Computed values

crystal; space group; case; method; remark; result
diamond cubic Si; Fd-3m; Al on Si's site next to Pt on Si's site, net spin 0 μB at charge +1 and 1 μB at charge 0; DFT-HSE06; -; "mass-weighted atomic displacement between the relaxed +1 and 0 charge states 2.71 amu^½ Å; max. atomic displacement, +1/0 0.15 Å"
cubic Y2O3; -; Cu substituting for Y, on the Y site with 6 O neighbours at a mean 2.28 Å, net spin 2 μB at charge 0 and 1 μB at charge -1, in a metastable form at charge 0; DFT-r2SCAN; -; "mass-weighted atomic displacement between the relaxed 0 and -1 charge states 5.74 amu^½ Å; max. atomic displacement, 0/-1 0.59 Å"
4H-SiC; P63mc; defect pair of a H interstitial and a Si-on-C antisite defect, on the hexagonal site of C, net spin 0 μB at charge +1 and 1 μB at charge 0, in a metastable form at charge +1; HISS; one charge is never the lowest (negative U); "mass-weighted atomic displacement between the relaxed +1 and 0 charge states 1.78 amu^½ Å; max. atomic displacement, +1/0 1.22 Å"
α-quartz GeO2; P3121; S substituting for O, net spin 0 μB at charge +2 and 1 μB at charge +1, in a metastable form at charge +2; HISS; the same atoms are lower as another defect; "mass-weighted atomic displacement between the relaxed +2 and +1 charge states 9.99 amu^½ Å; max. atomic displacement, +2/+1 1.16 Å"
monoclinic HfO2; P21/c; defect pair of a vacant O site and Ba substituting for Hf, on the O site with 3 Hf neighbours at a mean 2.08 Å, net spin 0 μB at charge +2 and 1 μB at charge +1; HISS; one charge is never the lowest (negative U); "mass-weighted atomic displacement between the relaxed +2 and +1 charge states 5.50 amu^½ Å; max. atomic displacement, +2/+1 0.82 Å"
ordered Hf0.5Zr0.5O2; Pc; defect pair of a H interstitial and C substituting for O, on the O site with 2 Hf + 1 Zr neighbours at a mean 2.11 Å, net spin 1 μB at charge +2 and 0 μB at charge +1, in a metastable form at charge +1; DD-r2SCAN; "it has rearranged away from the named sites; one charge is never the lowest (negative U)"; "mass-weighted atomic displacement between the relaxed +2 and +1 charge states 2.11 amu^½ Å; max. atomic displacement, +2/+1 0.22 Å"
alpha-Al2O3; R-3c; As on O's site, net spin 1 μB at charge +2 and 0 μB at charge +1; DD-r2SCAN; one charge is never the lowest (negative U); "mass-weighted atomic displacement between the relaxed +2 and +1 charge states 2.34 amu^½ Å; max. atomic displacement, +2/+1 0.18 Å"
rutile TiO2; -; Hg substituting for Ti, net spin 0 μB at charge 0 and 1 μB at charge -1, in a metastable form at charge 0; DD-r2SCAN; "one charge is never the lowest (negative U); depends on the cell's size"; "mass-weighted atomic displacement between the relaxed 0 and -1 charge states 1.51 amu^½ Å; max. atomic displacement, 0/-1 0.13 Å"